Simulation summary

crystal	system	method	length of the new W-O bond in the product [Å]
GaAs(110) with adsorbed OH (one per top Ga) and H (one per top As)	reaction O-H* + WF6 → O-WF5* + HF (first ligand exchange), 1.35 nm² cell	r²SCAN+rVV10	1.79